NiAs-type NbS in P6₃/mmc, hexagonal, biaxially strained by +1.5% in the (101̄0) plane
functional: r²SCAN
lowest ω_opt(Γ) (< 0 if imaginary): 130.8 1/cm

gurimite (Ba₃V₂O₈), -1.5% uniaxial deformation along [11̄00]
functional: PBEsol
lowest ω_opt(Γ) (< 0 if imaginary): 31.15 1/cm
average high-frequency dielectric constant: 4.045
direction-averaged n(0): 2.011

CaIrN in P4₂/mmc, tetragonal
functional: HSE06
remark: doubtful: it relaxed to a cell whose proportions differ from the given one's by over 8%
lowest ω_opt(Γ) (< 0 if imaginary): 64.86 1/cm

Zr₂NiSi in P2₁/m, monoclinic
functional: MACE-MPA-0 (machine-learned potential)
lowest ω_opt(Γ) (< 0 if imaginary): 90.59 1/cm

Cu2ZrP2 in P-3m1, +1.5% uniaxial strain along [0001]
functional: PET-OMat-S (machine-learned potential)
lowest ω_opt(Γ) (< 0 if imaginary): 105.1 1/cm

PbTe in P6₃/mmc, hexagonal, biaxially strained by +2.4% in the (112̄0) plane
functional: MACE-MPA-0 (machine-learned potential)
lowest ω_opt(Γ) (< 0 if imaginary): -39.92 1/cm

KMgCuSe₂ in P2/c, monoclinic
functional: PBEsol
lowest ω_opt(Γ) (< 0 if imaginary): -49.20 1/cm
average high-frequency dielectric constant: 5.028
direction-averaged n(0): 2.242

MgCuAl in Imma, orthorhombic, pressure: 15 GPa
functional: PBEsol
lowest ω_opt(Γ) (< 0 if imaginary): 115.6 1/cm

LaCuAuAg in R3m
functional: SevenNet-l3i5 (machine-learned potential)
lowest ω_opt(Γ) (< 0 if imaginary): 62.84 1/cm

MgCd₃SeTe₃ in P3m1, trigonal, -0.75% uniaxial deformation along [112̄0]
functional: PET-MAD-S 1.6 (machine-learned potential)
lowest ω_opt(Γ) (< 0 if imaginary): 18.96 1/cm

IrAgCuAl in F4̄3m, cubic
functional: HISS
lowest ω_opt(Γ) (< 0 if imaginary): 136.1 1/cm

TaRh₂Al₃ in P4/mmm, tetragonal
functional: HSE06
lowest ω_opt(Γ) (< 0 if imaginary): 103.4 1/cm

Li2GaF5 in P4/mmm
functional: r²SCAN
lowest ω_opt(Γ) (< 0 if imaginary): -278.8 1/cm
average high-frequency dielectric constant: 1.862
direction-averaged n(0): 1.364
linear birefringence (e-ray index minus o-ray index): 0.027

ZrGeO4 in I41/amd
functional: r²SCAN
lowest ω_opt(Γ) (< 0 if imaginary): 109.4 1/cm
orientation-averaged phonon thermal conductivity at 300 K: 13.99 W m⁻¹ K⁻¹
κL (⊥ c, 300 K): 13.21 W m⁻¹ K⁻¹
lattice thermal conductivity κL along c at 300 K: 15.57 W m⁻¹ K⁻¹
κl,avg (300 K, no isotope scattering): 14.22 W m⁻¹ K⁻¹

ordered Sc₀.₂₅In₀.₇₅N in P4̄3m, cubic
functional: GFN1-xTB (tight binding)
lowest ω_opt(Γ) (< 0 if imaginary): 86.19 1/cm

BeO in P4₂/mnm, tetragonal
functional: PBEsol
lowest ω_opt(Γ) (< 0 if imaginary): 180.3 1/cm
orientation-averaged phonon thermal conductivity at 300 K: 205.8 W m⁻¹ K⁻¹
κL (⊥ c, 300 K): 162.8 W m⁻¹ K⁻¹
lattice thermal conductivity κL along c at 300 K: 291.7 W m⁻¹ K⁻¹
κl,avg (300 K, no isotope scattering): 207.7 W m⁻¹ K⁻¹
lab value: BeO (P63mc): thermal conductivity 220 W/(m K); BeO (bromellite, P63mc): thermal conductivity 370 W/(m K) (in the basal plane); BeO (wurtzite, P63mc): thermal conductivity 250 W/(m K) (ceramic)

ordered Cd₀.₄Hg₀.₆Se in R3m, rhombohedral
functional: r²SCAN
lowest ω_opt(Γ) (< 0 if imaginary): 17.18 1/cm
orientation-averaged phonon thermal conductivity at 300 K: 0.889 W m⁻¹ K⁻¹
κL (⊥ c, 300 K): 1.029 W m⁻¹ K⁻¹
κl,avg (300 K, no isotope scattering): 0.892 W m⁻¹ K⁻¹

Y₂CoZnC in P4/mmm, tetragonal
functional: HSE06
lowest ω_opt(Γ) (< 0 if imaginary): 64.37 1/cm

GaB₂ in P6/mmm, hexagonal, in the unit cell of AlB₂
functional: PBEsol
lowest ω_opt(Γ) (< 0 if imaginary): 181.0 1/cm

ZrBiSe in Immm, orthorhombic
functional: MACE-MPA-0 (machine-learned potential)
lowest ω_opt(Γ) (< 0 if imaginary): -25.23 1/cm

MgPdZn in Amm2, orthorhombic
functional: PBEsol
lowest ω_opt(Γ) (< 0 if imaginary): 90.38 1/cm
λ: 0.250
conduction-electron mean free path at 300 K: 16.64 nm

Sn₅SSe₃Te in R3m, rhombohedral, -1.5% uniaxial deformation along [0001]
functional: r²SCAN
lowest ω_opt(Γ) (< 0 if imaginary): -61.95 1/cm

Hf2TiN2 in R-3m, +1.12% shear strain between [0001] and [1-100]
functional: PET-OMAD-S (machine-learned potential)
lowest ω_opt(Γ) (< 0 if imaginary): 89.74 1/cm

CaScAu₂Pb₂ in P3̄m1, trigonal
functional: r²SCAN
lowest ω_opt(Γ) (< 0 if imaginary): 41.54 1/cm